Within r2SCAN+rVV10, ZrCl<sub>4</sub> on the clean W-terminated WC(0001) surface (coverage 1.14 per nm², intact) (remark: partly dissociated, with a bond stretched by over 18%; at best metastable, as a reacted form is lower in r2SCAN+rVV10) is found to have a length of the shortest adsorbate-to-surface Zr-W bond of 2.83 Å, a length of the shortest adsorbate-to-surface Cl-W bond of 2.56 Å and a largest change in Zr-Cl bond length on adsorption of 0.503 Å.